First-principles data

- YInO₃ (yttrium indium oxide) [R3̄, rhombohedral]: r2SCAN heat of formation -2.81 eV per atom
- monoclinic barium carbonate: r2SCAN heat of formation -2.44 eV per atom; vs measured: BaCO3 (Pnma): formation enthalpy -1216 kJ/mol (298 K)
- ZrIrBi [F-43m]: r2SCAN heat of formation -0.79 eV per atom
- SnGeI₄ [P2/m, monoclinic]: vdW-DF-cx heat of formation -0.41 eV per atom
- Rb3TaO4 [P213]: r²SCAN+rVV10 heat of formation -2.43 eV per atom
- ZrSb2 [P4/nmm], no spin: r2SCAN heat of formation -0.57 eV per atom
- CaInI₃ [Cmcm, orthorhombic]: r²SCAN+rVV10 heat of formation -1.30 eV per atom
- Ta2BSe2 [P-3m1]: r²SCAN+rVV10 heat of formation -0.91 eV per atom
- K4S3Cl2 [Pmn21]: r²SCAN+rVV10 heat of formation -1.50 eV per atom
- ZnF₃ [R3̄c, rhombohedral]: r2SCAN heat of formation -1.85 eV per atom
- Cs₂BaCeO₄ [I4̄, tetragonal]: r2SCAN heat of formation -2.51 eV per atom
- Os₂AgAu₂Al₃ [P4mm, tetragonal]: r2SCAN heat of formation -0.34 eV per atom
- Ba₄Pd₄P₃ [R3, rhombohedral]: r2SCAN heat of formation -0.95 eV per atom
- AlN [P63/mmc]: HSE06 heat of formation -1.28 eV per atom; vs measured: AlN (P63mc): formation enthalpy -76.1 kcal/mol (298 K, dissociation pressure)
- LiBe2F5 [P21]: r²SCAN+rVV10 heat of formation -3.40 eV per atom
- HfRe₂Si [Fm3̄m, cubic]: r2SCAN heat of formation -0.12 eV per atom
- AgNbS₂ [R3̄m, rhombohedral]: r²SCAN+rVV10 heat of formation -0.91 eV per atom
- CaPt₃O₄ [Pm3̄n, cubic]: r2SCAN heat of formation -1.24 eV per atom
- CaZn₂SiH₂ [P3̄m1, trigonal]: r2SCAN heat of formation -0.27 eV per atom
- ZrTa2 [I4/mmm]: r²SCAN+rVV10 heat of formation 0.12 eV per atom
- MgHg₂MnTe₄ [I4̄2m, tetragonal]: r²SCAN+rVV10 heat of formation -0.46 eV per atom
- ZrHg [P4/mmm, tetragonal]: r2SCAN heat of formation -0.25 eV per atom
- CaYPd2 [Fm-3m]: r2SCAN heat of formation -0.78 eV per atom
- Na₅PrW₄O₁₆ [I4₁/a, tetragonal]: r2SCAN heat of formation -2.51 eV per atom